According to PBEsol ΔSCF on r²SCAN+rVV10 geometries, a Mo atom (bonded to 2 O and 2 Cl, and to 2 O of the surface) of intact adsorbed MoO2Cl2 on hexagonal La$_{2}$O$_{3}$(0001) hydroxylated to 10.0 OH groups/nm² (coverage 0.83 per nm²) (remark: not checked against measurements; one of several forms of this termination; the surface is metastable, as it has a lower form; partly dissociated, with a bond stretched by over 18%; a bond of the surface opens; a little less sure, as it converged slowly; less sure for a transition metal in a compound) has a chemical shift of the molybdenum 3d5/2 binding energy relative to Mo with 2 O and 2 Cl neighbours in MoO$_{2}$Cl$_{2}$ vapour of -3.71 eV. According to r²SCAN ΔSCF on r²SCAN+rVV10 geometries, a Mo atom (in F5Mo; bonded to 5 F, and to Pt of the surface) of the adsorbed product of the step MoF6 → MoF5* + F* on bare Pt(111) (coverage 0.94 per nm²) (remark: not checked against measurements; the program warned about the relaxation's electronic state; the product may have lower forms; less sure for a transition metal in a compound) has an E$_{B}$(Mo 3d5/2) + Φ(adsorbate-free surface) − E$_{B}$(Mo 3d5/2 of Mo bonded to 6 F in gas-phase MoF$_{6}$) of -6.60 eV, an initial-state Mo 3d5/2 binding energy shift (vs. Mo bound to 6 F in gaseous MoF$_{6}$, work function of the adsorbate-free surface added) of -2.16 eV and a final-state (FS) term of the Mo 3d5/2 CLS (ref. Mo bound to 6 F in MoF$_{6}$ gas, adsorbate-free surface WF added) of -4.44 eV. According to PBEsol ΔSCF on r²SCAN+rVV10 geometries, a Mo atom (in ClMoO2; bonded to 2 O and Cl, and to O of the surface) of reacted MoO2Cl2 (split into ClHMoO3 (with OH from the slab, with no bond to the surface) and Cl (on Zn)) on hydroxylated wurtzite ZnO(10-10), with 3.0 terminal OH, 3.0 bridging OH and 3.0 H2O per nm² (coverage 0.75 per nm²) (remark: not checked against measurements; other products may be lower; less sure, as electrons probably drifted into a level that the hole pulls down; less sure for a transition metal in a compound) has a chemical shift of the molybdenum 3d5/2 binding energy relative to Mo with 2 O and 2 Cl neighbours in MoO$_{2}$Cl$_{2}$ vapour of -2.41 eV. At the PBEsol ΔSCF on r²SCAN+rVV10 geometries level, a Mo atom (in Cl2MoO2; bonded to 2 O and 2 Cl, and to Br of the surface) of reacted MoO2Cl2 (turned into BrCl2MoO2 (with Br from the slab, on Si)) on Br/Si(100)-(2×1) (1 ML, one Br per dimer atom) (coverage 0.85 per nm²) (remark: not checked against measurements; other products may be lower; less sure, as electrons probably drifted into a level that the hole pulls down; less sure for a transition metal in a compound) shows a chemical shift of the molybdenum 3d5/2 binding energy relative to Mo with 2 O and 2 Cl neighbours in MoO$_{2}$Cl$_{2}$ vapour of -2.95 eV.